Compound  Case  Method  Remark  Shortest bond from adsorbate O to surface Rh [Å]
atomic O adsorbed on Rh(211) precovered with 1.7 (Cp) per nm²  1.78 nm² cell  rev-vdW-DF2  the search may have missed a lower arrangement of the layer  1.88